Calculated properties

BaLa2S4 in I-42d, #122, barium-site potassium (KBa), 1 out of 4 by r2SCAN+rVV10 => theoretical widest gap near the Fermi level 2.403 eV, theoretical gap between filled and empty levels 0.000 eV
HfN in P63/mmc, #194 by BLYP => density of states within about 0.4 eV of the Fermi level 0.242 states/eV per atom